First-principles data

| crystal | theory | remark | result |
|---|---|---|---|
| CaFI/In2Se3-oct van der Waals heterostructure | HSE06 with r²SCAN's spin-orbit shift | - | theoretical energy gap of In2Se3-oct 1.50 eV; theoretical energy gap of CaFI 5.25 eV |
| Li2Se(110) (Fm-3m) on a BaSnO3(110) (Pm-3m) substrate | r²SCAN+rVV10 | - | separation work 1.33 J m⁻²; minimum distance across the interface d_min 1.94 Å; dipole potential step across the interface 0.736 eV |
| I41/amd YSi2(001) on Fm-3m Li2S(110), fit 2 | r²SCAN+rVV10 | this method failed a lab check: work of separation | separation work 0.734 J m⁻² |
| GeSe/In2Se3-tet van der Waals heterostructure | r²SCAN+rVV10 | - | interlayer binding energy per unit area 16.2 meV/Å^2; interlayer distance 3.36 Å; interlayer dipole step 0.0572 eV |
| Fe(110) (Im-3m)/Si2CN4(100) (Aea2) interface | r²SCAN+rVV10 with HSE06 band edges | this method failed a lab check: a barrier's change between two metals on one substrate | n-type barrier height 3.11 eV; p-type barrier height 2.66 eV |
| Fm-3m Ag(111) on Pnma CaH2(100) | r²SCAN+rVV10 | - | minimum distance across the interface d_min 1.84 Å; dipole potential step across the interface 1.35 eV |
| P63/mmc CuScO2(11-20) on Pm-3m BaSnO3(100) | r²SCAN+rVV10 | - | separation work 1.56 J m⁻²; minimum distance across the interface d_min 2.08 Å; dipole potential step across the interface -0.448 eV |
| Pd(001) on La2SiO5(100) (X1 oxyorthosilicate structure) | r²SCAN+rVV10 with HSE06 band edges | - | n-type barrier height 3.47 eV |
| MoP(0001) (P-6m2) on a LaCd(111) (Pm-3m) substrate | r²SCAN+rVV10 | - | separation work 3.02 J m⁻²; minimum distance across the interface d_min 2.70 Å; work function of MoP minus that of LaCd 2.37 eV |
| Bi3Se4(0001) (R-3m) on an AgGaTe2(101) (I-42d) substrate | r²SCAN+rVV10 | - | minimum distance across the interface d_min 2.82 Å; dipole potential step across the interface -0.0941 eV |
| Pm-3m PdCu3(110) on Pnma Na2S5(011) | r²SCAN+rVV10 with HSE06 band edges | this method failed a lab check: a barrier's change between two metals on one substrate | n-type barrier height 1.78 eV; p-type barrier height 1.00 eV |
| YSi2(10-11) (P6/mmm)/BiFeO3(11-20) (R3c) interface | r²SCAN+rVV10 with HSE06 band edges | this method failed a lab check: a barrier's change between two metals on one substrate | n-type barrier height 0.778 eV; p-type barrier height 2.60 eV |